{"compound": "γ-ZrH", "space_group": "P42/mmc", "method": "optB88-vdW//rev-vdW-DF2", "remark": "not checked against measurements", "harmonic formation free energy at 200 °C relative to solid Zr and gaseous H2 at 1 bar [eV atom⁻¹]": -0.256, "harmonic formation free energy at 300 °C relative to solid Zr and gaseous H2 at 1 bar [eV atom⁻¹]": -0.219, "harmonic formation free energy at 400 °C relative to solid Zr and gaseous H2 at 1 bar [eV atom⁻¹]": -0.181}
{"compound": "rock-salt CTa", "method": "r²SCAN+rVV10//rev-vdW-DF2", "remark": "not checked against measurements", "formation free energy at 200 °C including harmonic vibrational contributions [eV atom⁻¹]": -0.732, "formation free energy at 300 °C including harmonic vibrational contributions [eV atom⁻¹]": -0.731, "formation free energy at 400 °C including harmonic vibrational contributions [eV atom⁻¹]": -0.730}
{"compound": "F3Mo", "space_group": "R-3c", "method": "RPBE//rev-vdW-DF2", "remark": "not checked against measurements; has imaginary modes; open d shells are described poorly without a U", "harmonic formation free energy at 200 °C relative to solid Mo and gaseous F2 at 1 bar [eV atom⁻¹]": -1.853, "harmonic formation free energy at 300 °C relative to solid Mo and gaseous F2 at 1 bar [eV atom⁻¹]": -1.796, "harmonic formation free energy at 400 °C relative to solid Mo and gaseous F2 at 1 bar [eV atom⁻¹]": -1.739}
{"compound": "CCo3", "space_group": "Pnma", "method": "r²SCAN+rVV10//rev-vdW-DF2", "remark": "not checked against measurements", "formation free energy at 200 °C including harmonic vibrational contributions [eV atom⁻¹]": 0.168, "formation free energy at 300 °C including harmonic vibrational contributions [eV atom⁻¹]": 0.166, "formation free energy at 400 °C including harmonic vibrational contributions [eV atom⁻¹]": 0.163}
{"compound": "MoOBr3", "space_group": "P21/c", "method": "RPBE//rev-vdW-DF2", "remark": "not checked against measurements; open d shells are described poorly without a U", "Gibbs free energy of formation at 200 °C in the harmonic approximation, from solid Mo, O2 gas at 1 bar and Br2 gas at 1 bar [eV atom⁻¹]": -0.563, "Gibbs free energy of formation at 300 °C in the harmonic approximation, from solid Mo, O2 gas at 1 bar and Br2 gas at 1 bar [eV atom⁻¹]": -0.500, "Gibbs free energy of formation at 400 °C in the harmonic approximation, from solid Mo, O2 gas at 1 bar and Br2 gas at 1 bar [eV atom⁻¹]": -0.438}
{"compound": "HNi", "space_group": "Fm-3m", "method": "optB88-vdW//rev-vdW-DF2", "remark": "not checked against measurements", "harmonic formation free energy at 200 °C relative to solid Ni and gaseous H2 at 1 bar [eV atom⁻¹]": 0.125, "harmonic formation free energy at 300 °C relative to solid Ni and gaseous H2 at 1 bar [eV atom⁻¹]": 0.154, "harmonic formation free energy at 400 °C relative to solid Ni and gaseous H2 at 1 bar [eV atom⁻¹]": 0.182}
{"compound": "AlSc2", "space_group": "P6_3/mmc", "method": "RPBE//rev-vdW-DF2", "remark": "not checked against measurements", "formation free energy at 200 °C including harmonic vibrational contributions [eV atom⁻¹]": -0.341, "formation free energy at 300 °C including harmonic vibrational contributions [eV atom⁻¹]": -0.340, "formation free energy at 400 °C including harmonic vibrational contributions [eV atom⁻¹]": -0.339}
{"compound": "D022 Al3Ti", "space_group": "I4/mmm", "method": "optB88-vdW//rev-vdW-DF2", "remark": "not checked against measurements", "formation free energy at 200 °C including harmonic vibrational contributions [eV atom⁻¹]": -0.372, "formation free energy at 300 °C including harmonic vibrational contributions [eV atom⁻¹]": -0.366, "formation free energy at 400 °C including harmonic vibrational contributions [eV atom⁻¹]": -0.359}
{"compound": "V4Zn5", "space_group": "I4/mmm", "method": "rev-vdW-DF2", "remark": "not checked against measurements", "formation free energy at 200 °C including harmonic vibrational contributions [eV atom⁻¹]": -0.019, "formation free energy at 300 °C including harmonic vibrational contributions [eV atom⁻¹]": -0.013, "formation free energy at 400 °C including harmonic vibrational contributions [eV atom⁻¹]": -0.006}
{"compound": "I5Nb", "space_group": "P-1", "method": "rev-vdW-DF2", "remark": "not checked against measurements; has imaginary modes", "harmonic formation free energy at 200 °C relative to solid Nb and gaseous I2 at 1 bar [eV atom⁻¹]": -0.447, "harmonic formation free energy at 300 °C relative to solid Nb and gaseous I2 at 1 bar [eV atom⁻¹]": -0.384, "harmonic formation free energy at 400 °C relative to solid Nb and gaseous I2 at 1 bar [eV atom⁻¹]": -0.323}
{"compound": "HfBr4", "space_group": "C2/c", "method": "rev-vdW-DF2", "remark": "not checked against measurements; has imaginary modes", "harmonic formation free energy at 200 °C relative to solid Hf and gaseous Br2 at 1 bar [eV atom⁻¹]": -1.333, "harmonic formation free energy at 300 °C relative to solid Hf and gaseous Br2 at 1 bar [eV atom⁻¹]": -1.273, "harmonic formation free energy at 400 °C relative to solid Hf and gaseous Br2 at 1 bar [eV atom⁻¹]": -1.213}
{"compound": "Al3Zr2", "space_group": "Fdd2", "method": "optB88-vdW//rev-vdW-DF2", "remark": "not checked against measurements", "formation free energy at 200 °C including harmonic vibrational contributions [eV atom⁻¹]": -0.497, "formation free energy at 300 °C including harmonic vibrational contributions [eV atom⁻¹]": -0.491, "formation free energy at 400 °C including harmonic vibrational contributions [eV atom⁻¹]": -0.485}